HSEsol gives Re substituting for Mo in 2H-MoS2 in P63/mmc (1 in 8) (remark: doubtful) a total spin magnetic moment of the cell of 1 μB.
DFT (LDA) predicts that a neutral N vacancy (site 3 of 4) in In3AlN4 in P3m1 (32-atom cell) (remark: doubtful) has a total spin magnetic moment of the cell of 0.470 μB and a highest spin magnetic moment among all atomic sites of 0.058 μB.